Computed values

compound  system  functional  remark  result
bare NiSi(010), in the setting Pnma, whose b is the shortest axis  N atom (bonded to 2 C and Si) of intact adsorbed SiH2(NEt2)2, coverage 0.44 per nm²  r2SCAN+rVV10  the thin slab distorts; the surface is metastable, as it has a lower form  N–C bond length 1.47 Å; N–Si bond length 1.70 Å; height h above the top non-H atom of the adsorbate-free slab 3.5 Å
bare Al(111)  N atom (in C6H14N; bonded to 2 C, and to Al of the surface) of the adsorbed product of the step SiH3(NiPr2) → SiH3* + NiPr2*, coverage 0.91 per nm²  r2SCAN+rVV10  the product may have lower forms  N–C bond length 1.47 Å; N–Al bond length to the surface 1.84 Å; height h above the top non-H atom of the adsorbate-free slab 2.6 Å
hydroxylated m-HfO₂(-111) with terminal and bridging OH coverages of 2.3 and 2.3 nm⁻²  N atom (bonded to 2 C and Si, and to Hf of the surface; one of 2 alike) of intact adsorbed SiH2(NEt2)2, surface coverage 0.57 nm⁻²  r2SCAN+rVV10  -  N–C bond length 1.49 Å; N–Si bond length 1.93 Å; N–Hf bond length to the surface 2.42 Å; height h above the top non-H atom of the adsorbate-free slab 0.7 Å
amorphous InGaZnO4 with 6.9 OH per nm²  N atom (in C4H12N2Zr; bonded to 2 C and Zr) of the adsorbed product of the step O-H* + O-Zr(NMe2)3* → (O)2Zr(NMe2)2* + HNMe2 (earlier: Zr(NMe2)4 binds at O-H and loses NMe2 as HNMe2), coverage 0.86 per nm²  r2SCAN+rVV10  one small patch, and a learned potential made the glass; the surface is metastable, as it has a lower form; the product may have lower forms  N–C bond length 1.45 Å; N–Zr bond length 2.04 Å; height h above the top non-H atom of the adsorbate-free slab 1.3 Å
α-cristobalite SiO2(101) with 4.9 single silanols per nm²  N atom (in a molecule with no bond to the surface; bonded to 2 C and Mo; accepting an H bond from O; one of 2 alike) of intact adsorbed Mo(NtBu)2(NMe2)2, coverage 0.61 per nm²  r2SCAN+rVV10  -  N–C bond length 1.46 Å; N–Mo bond length 1.98 Å; accepted H-bond length (H···acceptor, O donor) 2.08 Å; height h above the top non-H atom of the adsorbate-free slab 2.3 Å